DFT results

DFT-PBEsol gives polar orthorhombic (Pca21) ZrO2 with Nd on 6.25% of the cation sites and compensating vacancies on 1.56% of the O sites (relaxed lattice parameters and positions (zero stress), one Zr30Nd2O63 SQS, no configurational averaging) (remark: not checked against measurements) an average ion-clamped dielectric constant ε∞ of 5.45.